Computed values

MgPbSSe (R3m), (11-20) surface, 4.0 Å film; PET-OMat-S (machine-learned potential); surface energy: 0.18 J/m2
Ge2SiC (P3m1), (11-20) facet, 5.3 Å thick; DFT-r2SCAN; surface energy: 1.02 J/m2
K2Pb2Si2O7 (P-3), (10-10) facet, 9.9 Å thick; DFT-PBEsol (remark: doubtful: it includes the strain energy of another functional's geometry); surface energy: 0.46 J/m2
Sc2InN3 (Immm), (001) facet, 4.8 Å thick; DFT (LDA) (remark: doubtful: it includes the strain energy of another functional's geometry); surface energy: 3.43 J/m2
IrAl3 (R-3m), (11-20) facet, 8.6 Å thick; DFT-PBEsol; surface energy: 1.68 J/m2
C49 titanium disilicide (Cmcm), (001) facet, 8.9 Å thick; DFT-PBE; surface energy: 1.60 J/m2
Ni (Fm-3m), (001) surface, 7.0 Å film; MACE-MPA-0 (machine-learned potential); surface energy: 3.18 J/m2; vs expt.: Ni (Fm-3m): mean surface energy = 1.9 J/m² (at high temperature, weighted wire creep)
Li2NbBiO6 (R-3), (11-20) facet, 7.8 Å thick; SevenNet-l3i5 (machine-learned potential); surface energy: 0.87 J/m2
MoGeSi (Fdd2), (010) facet, 4.4 Å thick; DFT (LDA) (remark: doubtful: it includes the strain energy of another functional's geometry); surface energy: 2.03 J/m2
GaInSb2 (P3m1), (11-20) surface, 6.8 Å film; LAK (remark: doubtful: it includes the strain energy of another functional's geometry); surface energy: 0.42 J/m2
VTaC2 (P4/mmm), (110) facet, 4.3 Å thick; PET-OMAD-S (machine-learned potential); surface energy: 1.62 J/m2
Ge2BiSbTe5 (Cm), (010) facet, 12.3 Å thick; DFT-r2SCAN (remark: doubtful: it includes the strain energy of another functional's geometry); surface energy: 0.13 J/m2